Calculated properties

At the HSE level, the (11-20) surface plane of trigonal BiCoTlCl6 (space group P312) (thickness t = 6.7 Å) shows a net spin moment of 0.33 μ_B/atom.
According to r²SCAN, the (100) surface plane of K2NiF4-type RuSr2O4 (thickness t = 5.7 Å) has a nearest-neighbor distance averaged over all atoms of 2.132 Å, a film thickness measured between the outermost atomic centers of 4.143 Å and a minimum atomic pair distance r_min of 1.915 Å.
At the LDA level, orthorhombic Au3Ba6AsP2 (space group Immm) (remark: doubtful: it includes the strain energy of another functional's geometry) shows a formation energy from the elements of -0.90 eV atom⁻¹.
According to LDA, Fe-site Ni (site 3 of 4) in trigonal CoFe4 (space group P-3m1) (x_Ni = 12.5%) has an average DOS within approximately ±0.4 eV of the Fermi level of 1.468 states/eV per atom, an electron spin polarization in an energy window around EF of -34.04 %, a net μ_spin per cell of 21.55 μ_B and a highest spin moment of any atom of 2.538 μ_B.
At the r2SCAN+rVV10 level, a 2D slab of trigonal SnGeTe3 (space group P-31m) (number of layers: 1) (remark: doubtful) shows an average DOS within approximately ±0.2 eV of the Fermi level of 0.445 states/eV per atom.
At the HSE level, a neutral interstitial H atom in tetragonal ordered Zr2Ge0.5Si0.5 (space group P4/mcc) (24-atom supercell, elemental reference states) (remark: doubtful: it includes the strain energy of another functional's geometry) shows a defect formation energy of -1.07 eV.
According to r2SCAN+rVV10, the (11-20) surface plane of rhombohedral MnCoLa2O6 (space group R-3) (thickness t = 10.9 Å) (remark: doubtful: it includes the strain energy of another functional's geometry) has a surface energy σ of 1.29 J m-2.
At the rSCAN level, Mn-site Li in cubic Al12Mn (space group Im-3) (site fraction 1/4) (remark: doubtful: it includes the strain energy of another functional's geometry) shows an energy of substitution of 1.75 eV.